Compound & Space group & System & Theory & Remark & Result & measured \\
\hline
ordered Ba0.8Sr0.2 (100) & No. 87 & film 5.4 angstroms in thickness & PET-MAD-S 1.6 (machine-learned potential) & - & γ_surf 0.34 J m-2 & - \\
Hf2CN & No. 10 & S_N defect (site 1 of 2), site fraction 1/6 & r2SCAN meta-GGA & - & DOS within ~0.4 eV of E_F 0.240 states/eV per atom & - \\
Sb2Se2Te & R-3m & sheet, 1 layer & PBE+D3 & - & E_vac − E_VBM 5.42 eV & - \\
ordered Ga0.6Al0.4As & No. 8 & Zn_Ga defect (site 1 of 3), site fraction 1/9 & MS2 & doubtful: it includes the strain energy of another functional's geometry & energy of substitution 0.92 eV & - \\
ordered Zr0.5Ti0.5Si2 (010) & No. 11 & film 3.6 angstroms in thickness & DFT (PBE) & - & DOS within ~0.2 eV of E_F 0.516 states/eV per atom & - \\
LaPtIn (10-10) & No. 189 & film 13.2 angstroms in thickness & r2SCAN meta-GGA & - & mean distance to the closest neighbouring atom 2.900 Å; z_max − z_min of the slab's atomic positions 11.78 Å; closest atom–atom distance 2.784 Å & - \\
PdNiGeSi & No. 11 & - & DFT (PBEsol) & - & lowest zone-centre optic mode frequency (negative when imaginary) 106.3 1/cm & - \\
YGa3Sc6N10 & Pm & - & PET-MAD-S 1.6 (machine-learned potential) & - & cell volume per atom 11.2 Å³/atom & - \\
rutile SnO2 (001) & No. 136 & film 6.4 angstroms in thickness & PBE0@PBE & - & computed band-gap energy 3.17 eV & bulk SnO2 (P42/mnm): band gap 3.6 eV (bulk) \\
GeSiN2O & - & (100) film, about 10 Å thick (on the ordered crystal's own axes), with P for the outermost N & PBE0@PBE & - & computed band-gap energy 3.73 eV & - \\
ordered Hf0.5Ti0.5Mo0.5W0.5O4 & No. 6 & - & SCAN & doubtful: it includes the strain energy of another functional's geometry & alloy formation enthalpy from the P2/m parent compounds HfW2TiO8 and HfMo2TiO8 -10.47 meV/atom & - \\
alpha-V2O5 & Pmmn & sheet, 2 layers & r2SCAN+rVV10 & - & cleavage energy E_cl 0.51 J m-2 & - \\
BaLaGaO4 & No. 19 & Cd_Ga defect, site fraction 1/4 & DFT (PBE) & - & a-axis lattice constant 6.007 Å; b-axis length 7.296 Å; c lattice constant 10.26 Å; ⟨d_NN⟩ (dopant site, 4-fold coordination) 2.166 Å; ΔV_atom/V_atom 1.628 % & - \\
C54 TiGe2 (010) & No. 70 & film 6.4 angstroms in thickness & r2SCAN+rVV10 & - & computed band-gap energy 0.00 eV & bulk TiGe2 (Fddd): band gap 0 eV (metallic, no gap) \\
ordered Si0.5Ge0.25Sn0.25 & No. 156 & Sn_Si (q = 0) defect (next to 3 Ge and 1 Si), calculated in a cell of 32 atoms & r2SCAN meta-GGA & - & average outward displacement of the defect's nearest neighbors 0.144 Å; displacement d_max of the most displaced host atom 0.158 Å & - \\
GeHfN2O & No. 8 & - & mBJ & - & computed band-gap energy 3.64 eV & - \\